DFT results

DFT (LDA) run on Ga4TeSe2S in P3m1, neutral Se-on-S antisite, 32-atom cell, from the pure elements (remark: doubtful: it includes the strain energy of another functional's geometry) finished: defect formation energy = 0.23 eV
MACE-MPA-0 (machine-learned potential) run on C3Ta4 in R3m, neutral point defect V_C (site 1 of 3), 28-atom simulation cell, C-rich chemical potentials finished: defect formation energy = 1.35 eV
DFT (r2SCAN) run on rock salt indium nitride, neutral point defect V_In, 32-atom simulation cell, N-rich chemical potentials (remark: doubtful: it includes the strain energy of another functional's geometry) finished: defect formation energy = 4.64 eV
DFT-PBE run on yttrium niobate in P21, neutral point defect V_O (site 1 of 4), relative to the pure elements, supercell of 24 atoms finished: defect formation energy = 5.25 eV
PBEsol+D3 run on AlIn3P4 in P-43m, neutral Al-on-In antisite, 32-atom cell, from the pure elements (remark: doubtful: it includes the strain energy of another functional's geometry) finished: defect formation energy = -0.65 eV
DFT (LDA) run on gallium selenide, neutral point defect V_Se in a sheet, 32-atom simulation cell, Se-rich chemical potentials (remark: doubtful: it includes the strain energy of another functional's geometry) finished: defect formation energy = 2.29 eV
rev-vdW-DF2 run on Pt3SSe7Ti in Pm, neutral point defect V_Se (site 6 of 7), relative to the pure elements, supercell of 24 atoms (remark: doubtful: it includes the strain energy of another functional's geometry) finished: defect formation energy = 1.73 eV
PET-MAD-S 1.6 (machine-learned potential) run on R8 germanium in R-3, neutral point defect H_i, in-plane strain: +1% biaxial, plane: (0001), cell size: 32 atoms, μi = μi(pure element) finished: defect formation energy = 0.42 eV
DFT-PBEsol run on silver sulphide in Cmcm, neutral point defect Ag_S, in-plane strain: -1% biaxial, plane: (001), cell size: 24 atoms, μ_S at the S-rich limit finished: defect formation energy = 1.31 eV
LAK run on B2 AlIr, neutral point defect V_Al, 32-atom simulation cell, Al-rich chemical potentials (remark: doubtful: it includes the strain energy of another functional's geometry) finished: defect formation energy = 1.60 eV
DFT-PBE run on SSeZn2 in P-4m2, neutral point defect V_Se, in-plane strain: +2% biaxial, plane: (001), cell size: 32 atoms, μi = μi(pure element) (remark: doubtful: it includes the strain energy of another functional's geometry) finished: defect formation energy = 3.17 eV
DFT-PBE run on AuCuNa4P2 in C2/m, neutral point defect V_P, relative to the pure elements, supercell of 32 atoms finished: defect formation energy = 2.48 eV
MACE-MPA-0 (machine-learned potential) run on gallium arsenide in R-3m, neutral point defect Ga_As, 28-atom simulation cell, As-rich chemical potentials finished: defect formation energy = 1.23 eV
DFT (r2SCAN) run on C5Ti8 in R-3m, neutral point defect V_C (site 1 of 3), 26-atom simulation cell, C-rich chemical potentials (remark: doubtful: it includes the strain energy of another functional's geometry) finished: defect formation energy = 3.11 eV
PBE+D3(BJ) run on SbScSeTe2 in R3m, neutral point defect Te_i, relative to the pure elements, supercell of 35 atoms finished: defect formation energy = 2.28 eV
optB88-vdW run on AlN3ScY in C2/m, neutral point defect O_i, relative to the pure elements, supercell of 36 atoms (remark: doubtful: it includes the strain energy of another functional's geometry) finished: defect formation energy = -0.27 eV
PBE+D3(BJ) run on C3Ge3Si2 in P3m1, neutral point defect Ge_Si (site 1 of 2), relative to the pure elements, supercell of 32 atoms (remark: doubtful: it includes the strain energy of another functional's geometry) finished: defect formation energy = 0.76 eV
DFT-PBE run on niningerite (magnesium sulfide), neutral point defect V_Mg, 32-atom simulation cell, Mg-rich chemical potentials finished: defect formation energy = 5.27 eV
PET-OMat-S (machine-learned potential) run on AlIn2N5Sc2 in C2/m, neutral point defect Al_In, relative to the pure elements, supercell of 30 atoms finished: defect formation energy = -2.57 eV
DFT (LDA) run on ScGeSbTe4 in R3m, neutral Te vacancy (next to 3 Sb and 3 Sc), 28-atom cell, from the pure elements (remark: doubtful: it includes the strain energy of another functional's geometry) finished: defect formation energy = 2.88 eV
DFT-PBE run on Au2Bi in Fd-3m, neutral Au vacancy, 24-atom cell, Au-rich finished: defect formation energy = 1.04 eV
PBE+D3(BJ) run on S3SeVW in P3m1, neutral point defect S_W, relative to the pure elements, supercell of 24 atoms finished: defect formation energy = 6.11 eV
DFT (r2SCAN) run on β-germanium nitride in P63/m, neutral point defect H_i, 28-atom simulation cell, N-rich chemical potentials (remark: doubtful: it includes the strain energy of another functional's geometry) finished: defect formation energy = 1.78 eV
DFT-PBEsol run on C4Nb3W in Pm-3m, neutral point defect Nb_W, relative to the pure elements, supercell of 32 atoms finished: defect formation energy = -1.73 eV
DFT (LDA) run on NbRu6Ta in P4/mmm, neutral point defect Ru_Ta, relative to the pure elements, supercell of 32 atoms finished: defect formation energy = 1.18 eV
PET-OMat-S (machine-learned potential) run on C15 Rh2Y, neutral point defect V_Y, 24-atom simulation cell, Rh-rich chemical potentials finished: defect formation energy = 0.62 eV
DFT-PBE run on Na3HfF8 in Cmcm, neutral H interstitial, 24-atom cell, from the pure elements finished: defect formation energy = -3.82 eV
DFT (r2SCAN) run on As5Ga6Sb in P1, neutral point defect Sb_As (site 3 of 5), relative to the pure elements, supercell of 24 atoms finished: defect formation energy = 0.61 eV
DFT-PBE run on Bi2MgSn in R3m, neutral point defect Mg_Sn, relative to the pure elements, supercell of 28 atoms finished: defect formation energy = 0.26 eV
DFT-PBEsol run on MoFe2Al in I4/mmm, neutral Al vacancy, 32-atom cell, from the pure elements finished: defect formation energy = 3.26 eV
PET-OMat-S (machine-learned potential) run on CoFe2Ni in P4/mmm, neutral point defect Ni_Co, relative to the pure elements, supercell of 32 atoms finished: defect formation energy = 0.21 eV
LAK run on BiGe2Sb3Te8 in Pm, neutral point defect V_Te (site 8 of 8), relative to the pure elements, supercell of 28 atoms (remark: doubtful: it includes the strain energy of another functional's geometry) finished: defect formation energy = 1.01 eV